Simulation summary

At the HSE12s level, Bi₂Ge₂In₃ (space group C2/m) shows a density of states within about 0.2 eV of the Fermi level of 0.292 states/eV per atom.
According to MS2, PdV₃ (space group Cmmm) has a density of states within about 0.2 eV of the Fermi level of 1.073 states/eV per atom and a mean Fermi velocity of 3.076 10⁵ m/s.